Si(111) capped by a monolayer of F, one on each topmost Si, etch step (*Si)3SiF + CF2(g) → (*Si)2SiF-CF2-*Si (CF2 inserting into the Si-Si back bond), periodic surface cell, 1.15 nm² in area
functional: r2SCAN+rVV10
zero-point energy correction to the activation barrier, relative to the adsorbed state: 0.02 eV
ZPE correction to the transition-state energy (vs. separated reactants): 0.07 eV
ΔZPE of adsorption before reaction: 0.05 eV
ΔZPE of reaction (separated reactants → product): 0.10 eV

H-covered Si(001)-2×1, reaction SiCl2(g) + H* → SiHCl2* (insertion in a surface bond) at a surface Ge atom next to Ge, 2.36 nm² cell
functional: r2SCAN+rVV10
ΔZPE‡ (transition state minus adsorbed state): -0.02 eV
ZPE correction to the transition state energy, referenced to the separated reactants: 0.00 eV
zero-point correction to E_ads before reaction: 0.02 eV
ΔZPE of reaction (separated reactants → product): 0.08 eV

hydroxylated (101) surface of α-cristobalite SiO2, 4.9 OH nm⁻², all single silanols, reaction O-Hf(NEtMe)3* + O3 → O-Hf(NEtMe)2(NMeCHMe-OOOH)* (oxidant's insertion; following O-H* + Hf(NEtMe)4 → O-Hf(NEtMe)3* + HNEtMe; the grafted Hf is bonded to one O and one OH of the surface), slab model with a 1.63 nm² lateral cell
functional: r2SCAN+rVV10
remark: an electron probably moves on adsorption; its electronic state is in doubt; the surface has already gained unpaired spins
ΔZPE‡ (transition state minus adsorbed state): -0.14 eV
zero-point correction to E_ads before reaction: 0.07 eV

otherwise adsorbate-free Ge(001)-2×1 at −1.5% in-plane strain, reaction Cl* + H* → HCl(g) (recombinative desorption) at the two atoms of one dimer (Ge-Cl and Ge-H), slab model with a 2.48 nm² lateral cell
functional: r2SCAN+rVV10
ZPVE correction to the activation barrier: -0.07 eV
zero-point vibrational energy (ZPVE) correction to the reaction energy for forming the separated products: -0.06 eV